Calculated properties

rev-vdW-DF2 predicts that the reaction Cu(CF3C(O)CC(CF3)O)(hfac)* → Cu(hfac)* + CF3C(O)CC(CF3)O* on Al-terminated θ-CuAl2(001) (hfac: hexafluoroacetylacetonate) (remark: the saddle has no imaginary mode on a rigid slab; the surface itself rearranges; further bonds break past the saddle) has a breaking Cu-C bond distance at the TS of 2.28 Å, a net atomic Bader charges summed over the adsorbate in the transition state of -4.42 e and a ΔZPE‡ (forward) of 0.02 eV.